Simulation summary

| Compound | Case | Method | Remark | Oxygen-17 quadrupolar coupling C_Q [MHz] |
|---|---|---|---|---|
| low-density amorphous InGaZnO4 (5.24 g/cm³) | O atom (bonded to 3 In and 1 Ga; 3.04 Å from the defect) (the lower in coupling of 2 such) at an O vacancy holding one H (charge +1; as H on metal; the missing O was bonded to 2 Ga and 1 Zn; nearest metals Ga at 1.8 Å, Ga at 2.1 Å, Zn at 2.7 Å, In at 3.6 Å and In at 3.9 Å) | LAK on r2SCAN geometries | such values missed their lab check; a learned potential made the glass | -2.26 |